Calculated properties

Ag on W's site in amorphous W36Si14N50, mean over sites; RPBE on r²SCAN geometries (remark: not checked against measurements; a learned potential made the glass; some hops differ from the host atom's; only 2 sites gave a value; sites were chosen for an easy hop of the host's atom); binding energy of the solute–V_W pair at neighbouring sites (positive = bound) 0.66 eV
iridium in place of an tungsten atom in amorphous W36Si14N50, arithmetic mean over sites; DFT-r2SCAN (remark: not checked against measurements; a learned potential made the glass; some hops don't start from their lowest state; only 2 sites gave a value; sites were chosen for an easy hop of the host's atom); binding energy of the solute–V_W pair at neighbouring sites (positive = bound) -0.14 eV